Computed values

Crystal, Symmetry, System, Method, Remark, me* [m_e]
Mg2Pb3S3Se2, "Imm2, no. 44", +2% biaxial strain in the (001) plane, DFT-r2SCAN, -, 0.27
Cd3Be2STe4, "Cm, no. 8", +4.5% shear strain between [010] and [100], DFT-HSE06, -, 0.17
Ba3In2O6, "I4/mmm, no. 139", "+1.5% uniaxial strain along [100], other dimensions held", DFT-PBEsol, -, 0.31
C5FeO5, "C2/c, no. 15", -, r²SCAN+D3(BJ), -, 3.87
wolframite-type ZnWO4, -, +1% biaxial strain in the (010) plane, DFT-r2SCAN, -, 1.59
C18H10Br2N2, "P21/c, no. 14", -, SCAN, doubtful, 3.51
C7H6FN3O4S2, "P1, no. 1", +2.4% biaxial strain in the (001) plane, HSE06+D3, doubtful, 7.35
C2N2Se, Cmce, -, DFT-PBEsol, -, 1.30
ordered Cd0.25Zn0.75O, "R-3m, no. 166", -2% biaxial strain in the (0001) plane, DFT-PBEsol, doubtful: the gap is so narrow that the bands may be inverted, 0.16
ordered RuAs1.5P0.5, "Pm, no. 6", -, GLLB-SC, -, 0.65
C4H7BrINTe2, "Cc, no. 9", -, DFT-r2SCAN, doubtful, 2.58
C4H7I2NS2, "Cc, no. 9", at 5 GPa, HISS, doubtful, 4.38